Calculated properties

With r2SCAN+rVV10, we obtain for CaLa2Te4 (space group P2/m, monoclinic) an E above hull of 90 meV atom⁻¹, a cohesive energy Ec of 4.76 eV per atom, a crystal density of 5.21 g cm⁻³ and a DFT+SOC formation energy of -1.800 eV per atom.
Calculations on Bi2MnTe4 (space group R-3m, rhombohedral) with r2SCAN+rVV10 yield a density of states effective mass for electrons of 1.1 m0, a conduction band effective density of states Nc at 300 K of 2.7e+19 cm⁻³, an energy of the next same-spin conduction band above the lowest conduction band of 0.22 eV, a hole mass of 0.65 m0, a valence band DOS mass of 0.69 m0 and a VB effective density of states at 300 K of 1.4e+19 cm⁻³.